DFT results

r²SCAN+rVV10 run on bare amorphous InGaZnO4, etch step *GaBr + *O + HBr(g) → *GaBr-Br + *O-H (HBr splitting its H-Br bond; once the site has reacted with 1 HBr), at a site with one Ga that starts bonded to O at 1.83, O at 1.86, O at 1.87 and Br at 2.28 Å, 1.16 nm² cell (remark: one patch of a glass that a learned potential made) finished: theoretical gap of the thin slab with its surface states (before the step) = 1.82 eV
PBEsol ΔSCF on r²SCAN+rVV10 geometries run on OH-terminated α-cristobalite SiO2(101) bearing 4.9 single Si–OH groups per square nanometer, C atom (in a molecule with no bond to the surface; bonded to 3 H and C) of intact adsorbed HexSH, surface coverage 0.61 nm⁻² (remark: its lab check passed, but had no case like this) finished: core-level C 1s binding energy (from the vacuum level of the adsorbate-free surface, calibrated to one measured line) = 289.58 eV